crystal	space group	theory	remark	mixing energy relative to W and Ti in the Im3̄m structure [meV/atom]
TiW₃	Fm3̄m, no. 225	vdW-DF-cx	doubtful: it includes the strain energy of another functional's geometry	-106.6
Ti3W	Fm-3m	EAM (force field)	doubtful: the cell and its end members may not have kept one structure	159.5